[DFT-PBEsol] W₂Mo₃ (110) (I4/mmm, No. 139), 6.7 Å slab: electron work function = 4.84 eV